Q: What does detailed balance with unit sticking on r2SCAN+rVV10//rev-vdW-DF2 give for adsorbed SiF3N(CH3)2 on silicon-terminated MoSi2(10-11) (hexagonal polymorph) (remark: the same calculation in rev-vdW-DF2 missed its lab check on binding energies)?
A: The base-10 logarithm of the desorption rate constant in s⁻¹ at 200 °C is 11.7, the base-10 logarithm of the desorption rate constant in s⁻¹ at 300 °C is 12.6 and the base-10 logarithm of the desorption rate constant in s⁻¹ at 400 °C is 13.1.

Task: estimate the transition-state theory on optB88-vdW//r2SCAN+rVV10 result for the reaction MoOCl4 → MoOCl3* + Cl* at a full inhibitor layer of butylphosphonic acid (bound by BuPO3H2 → PC4H10O3* + ½ H2; 5.9 per nm²) on bare Mo(110) surface (1.54 nm² cell, gas at 10 Pa) (remark: not checked against measurements; each molecule is taken to wait as the bound ion; from a constrained structure, not a true saddle; the adsorbed precursor is ionized, so this holds only at about one per cell; with estimated vibrations).
Answer: base-10 logarithm of the unimolecular rate constant from the adsorbed state in s⁻¹ at 400 °C -42.3

Task: estimate the r2SCAN ΔSCF on r2SCAN+rVV10 geometries result for a Mg atom (bonded to 4 C, and to 2 Ru of the surface) of intact adsorbed MgCp2 on bare, unpassivated (110) RuAl (coverage 1.00 per nm²) (remark: its lab check passed, but had no case like this; partly dissociated, with a bond stretched by over 18%; its calibration, in a metal, may not carry over; at best metastable, as a reacted form is lower).
Answer: Mg 2p3/2 XPS peak position on a Fermi-referenced binding-energy scale calibrated with one measured line 50.24 eV

Task: estimate the transition-state theory on rev-vdW-DF2//r2SCAN+rVV10 result for the reaction Ru(C6H6)(chd) → Ru(C6H6)* + chd (Ru(C6H6)(chd) = (benzene)(1,3-cyclohexadiene)ruthenium) at a full inhibitor layer of (dimethylamino)trimethylsilane (bound by SiMe3(NMe2) + H* → SiC3H9* + C2H7N; 2.8 per nm²) on amorphous SiO2 with 4.1 OH per nm² (1.45 nm² cell, gas at 10 Pa) (remark: not checked against measurements; a higher saddle may lie on the way; from a constrained structure, not a true saddle; one patch of a glass that a learned potential made; the constraint may raise the top; the slab has a lower form; the true top may be higher; with estimated vibrations).
Answer: Arrhenius activation energy referenced to the adsorbed state at 250 °C 4.62 eV, base-10 logarithm of the unimolecular rate constant from the adsorbed state in s⁻¹ at 250 °C -31.7 and log10 of the reaction probability at 250 °C -45.4

Task: estimate the harmonic transition-state theory on rev-vdW-DF2 result for SiBr2I* → SiBr2* + I* on C49 TiSi2(021) (Si-terminated, a < c < b setting) (remark: this method missed its lab check on barriers; the surface itself rearranges; a bond is so stretched that an adsorbate may be little more than its pieces; a lower path, on which other bonds change too, may exist; the barrier may be far too high, as the path may not begin at the reactant's lowest pose).
Answer: decadic logarithm of the forward rate coefficient in s⁻¹ at 200 °C 7.8, decadic logarithm of the forward rate coefficient in s⁻¹ at 300 °C 8.8 and decadic logarithm of the forward rate coefficient in s⁻¹ at 400 °C 9.4

Task: estimate the scalar-relativistic r2SCAN result for an isolated neutral N–P atom pair (lowest electronic state found, relative to the separate atoms) (remark: not checked against measurements).
Answer: interatomic potential energy U(r) at r = 0.35 Å 752.0 eV, interatomic potential energy U(r) at r = 0.4 Å 531.8 eV, interatomic potential energy U(r) at r = 0.45 Å 386.6 eV, interatomic potential energy U(r) at r = 0.5 Å 288.6 eV, interatomic potential energy U(r) at r = 0.6 Å 172.9 eV and interatomic potential energy U(r) at r = 0.7 Å 110.6 eV

Q: What does ωB97M-V//PBE0-D3(BJ) give for the gas-phase reaction SiMe2(OMe)2 + NH3 → SiMe2(NH2)(OMe) + MeOH (remark: not checked against measurements)?
A: The reaction enthalpy at 298 K is 50.7 kJ/mol, the Gibbs free energy of reaction at 298 K and 1 bar is 44 kJ/mol, the Gibbs free energy of reaction at 500 K and 1 bar is 37 kJ/mol and the Gibbs free energy of reaction at 700 K and 1 bar is 30 kJ/mol.

Task: estimate the B3LYP-D4/C-PCM with 12 explicit outer waters result for aqueous [Hf(C5H7O2)(OH)3(H2O)] (octahedral, singlet, ligand bound by 2 carbonyl O; ligand, in any protonation state: acetylacetonate).
Answer: mean bond length from Hf to the ligand's carbonyl O 2.176 Å, average hafnium–hydroxide bond distance 2.037 angstrom, average hafnium–water bond length 2.275 angstrom, hydrogen-bond number NHB (donor: solute, acceptor: outer waters) 4 and number of H-bonds accepted from outer-shell waters 6

Q: What does HSE06 + Boltzmann transport with a constant mean free path give for β1-Cu3Al [Fm-3m] (r2SCAN structure) (remark: the same calculation in r2SCAN missed its lab check; the lattice has imaginary phonons at 295 K in one or more functionals)?
A: The ordinary Hall coefficient R0 in the weak-field limit at 295 K (negative for electron-like carriers) is 0.481 ×10⁻¹⁰ m³/C.

Task: estimate the r2SCAN with spin–orbit coupling + Boltzmann transport with a constant mean free path result for HfNiSi [Pnma] (r2SCAN structure, axes b < a < c) (remark: the same calculation in r2SCAN missed its lab check; a component's sign depends on the scattering that is assumed).
Answer: ordinary Hall effect (OHE) coefficient in a weak a-axis magnetic field at 295 K (negative for electrons) -159 ×10⁻¹⁰ m³/C, ordinary Hall effect (OHE) coefficient in a weak b-axis magnetic field at 295 K (negative for electrons) 3.34 ×10⁻¹⁰ m³/C, 295 K low-field ordinary Hall coefficient (B along c, electrons negative, holes positive) 60.5 ×10⁻¹⁰ m³/C and directional mean of the ordinary Hall coefficient for ωcτ ≪ 1 at 295 K (RH < 0 for electrons) -31.8 ×10⁻¹⁰ m³/C

Q: What does LAK on r2SCAN geometries give for an O atom (bonded to 4 Zn at 1.91 to 2.02 Å) (the lower in coupling of 2 such) in a-Ga-Zn-O (cation ratio Ga:Zn = 1:5) (defect-free, quenched sample 2) (remark: such values missed their lab check; a learned potential made the glass)?
A: The NQCC C_Q for ¹⁷O is -1.79 MHz.

Task: estimate the HSE06+rVV10 on r2SCAN+rVV10 geometries result for one Fe atom on free-standing monolayer 1H-MoSe2 with two neighbouring empty Se columns (remark: not checked against measurements; leaving the opening costs more).
Answer: activation energy for penetration of the sheet from the site where it lands 0.25 eV and cross-layer diffusion barrier from the global-minimum site 0.49 eV

Q: What does HSE06 give for trigonal Al2CaSi2 [P-3m1] (r2SCAN structure) (remark: its Fermi surface is small, so slight doping could change this greatly)?
A: The ⟨vF⟩ is 3.62 ×10⁵ m/s.

Task: estimate the r²SCAN result for Rh self-diffusion along the coincidence interface of Rh(111) with Al-terminated α-Al2O3(0001) (matched at 3:1 surface cells, rotated by 30°, Al2O3 strained by -2.2% and -2.2%) (remark: this method missed its lab check; an idealized interface; the cell's two interfaces act on each other across the thin layer).
Answer: vacancy migration barrier along [-101] (Rh vacancy) 1.61 eV, vacancy migration barrier along [1-21] (Rh vacancy) 1.61 eV, rhodium self-interstitial migration barrier, [-101] direction 1.45 eV and rhodium self-interstitial migration barrier, [1-21] direction 1.45 eV

Task: estimate the LAK with a full core hole on r2SCAN geometries result for an O atom (neighbours Zn at 2.05 Å (which has 4 O), Zn at 2.05 Å (4 O), In at 2.10 Å (5 O), In at 2.21 Å (5 O)) in low-density a-InGaZnO4 (ρ = 4.75 g/cm³) (defect-free, quenched sample 4, 1 eV broadening, energy scale calibrated to ZnO's measured peak) (remark: not checked against measurements; a learned potential made the glass).
Answer: σ_peak (O K-edge absorption, 1st of 4 peaks) 0.90 Mb, O K-edge absorption cross section at the 2nd of 4 peaks 0.95 Mb, σ_peak (O K-edge XAS, peak 3 of 4) 0.77 Mb and σ_peak (O K-edge, peak 4 of 4) 0.41 Mb

Task: estimate the DD-PBE0 result for an O vacancy in amorphous In-Ga-Zn oxide (In:Ga:Zn = 2:1:1) (171-atom sample no. 6) (remark: a learned potential made the glass; not checked against measurements).
Answer: long-range Em from the lowest-energy site in the +2 charge state 1.17 eV

Task: estimate the rev-vdW-DF2//r2SCAN+rVV10 result for HfCl4 adsorbed on a full inhibitor layer of (dimethylamino)trimethylsilane (bound by SiMe3(NMe2) + H* → SiC3H9* + C2H7N; 2.8 per nm²) on Cu2O(100) with 5.6 bridging OH per nm² (a model of copper's native oxide) (1.43 nm² cell) (remark: not checked against measurements).
Answer: adsorption energy for molecular (undissociated) adsorption, negative if favorable -0.32 eV

Task: estimate the HSE06 on r2SCAN geometries result for an O atom (bonded to 3 In and 1 Ga at 1.88 to 2.41 Å) in amorphous In-Ga-Zn oxide (In:Ga:Zn = 5:1:3) (defect-free, quenched sample 1) (remark: such values missed their lab check; a learned potential made the glass).
Answer: NQCC C_Q for ¹⁷O 3.64 MHz

Q: What does HISS give for Au on Ge's site in diamond-cubic Ge [Fd-3m] (net spin 0 μB at charge -1 and 1 μB at charge -2) (remark: the spin is unsure; this method missed its lab check)?
A: The trap level Et − Ev (1−/2−) is 0.76 eV and the trap depth Ec − Et (1−/2−) is 0.31 eV.
When Ge (Fd-3m) is measured, the defect level above the valence band is 0.15 eV (for Au, acceptor, second gold level Au(2)) and the defect level below the conduction band is 0.2 eV (for Au, acceptor, second level).

Q: What does transition-state theory on r2SCAN+rVV10 (no better than guessing on published processes) give for the initial uptake of MoCl5 after the inhibitor pivalic acid (100 Pa; a layer with a one-molecule gap in each cell wherever it stays) on bare Mo(110) as against amorphous SiO2 with 4.1 × 10¹⁴ OH/cm² (precursor at 10 Pa) (remark: this method missed its lab check on sticking probabilities; first steps on ideal surfaces, not a film's selectivity; one patch of a glass that a learned potential made; the slab has a lower form; this approach missed its lab check on selectivity)?
A: The log10 of the uptake rate ratio of Mo(110) to SiO2 at 250 °C is 4.9.

Task: estimate the transition-state theory on rev-vdW-DF2 on r2SCAN+rVV10 geometries result for one Ne atom on free-standing monolayer 1T-HfS2 with one S vacancy in the upper face (remark: not checked against measurements; rough, by a factor of ten or more; no tunnelling).
Answer: log10(rate/s⁻¹) for single-pore barrier crossing from the gas (p = 1 bar, T = 25 °C) -53.4 and log10(rate/s⁻¹) for single-pore barrier crossing from the gas (p = 1 bar, T = 400 °C) -20.3

Task: estimate the PBEsol result for B3-type ZnO with cation-site occupancies of 16.7% Na and 16.7% Al (stress-free, one quasi-random Zn32Na8Al8O48 cell) (remark: not checked against measurements).
Answer: energy relative to the wurtzite-type (B4) structure 0.3 meV per formula unit

Task: estimate the PBE0-D3(BJ)//ωB97X-D3(BJ) result for gaseous MoCp2H (name: bis(cyclopentadienyl)hydridomolybdenum) (remark: not checked against measurements).
Answer: vertical IE 6.12 eV, first adiabatic ionization energy 5.99 eV, VEA 0.42 eV, electron affinity E(optimized neutral) − E(optimized anion) 0.57 eV and vertical detachment energy of the anion 0.61 eV

Q: What does r2SCAN with semicore states give for a Zn atom (bonded to 4 O at 1.94 to 2.08 Å) in amorphous In-Ga-Zn oxide (In:Ga:Zn = 2:1:2) (defect-free, quenched sample 4) (remark: such values missed their lab check; a learned potential made the glass)?
A: The C_Q(⁶⁷Zn) is -26.9 MHz.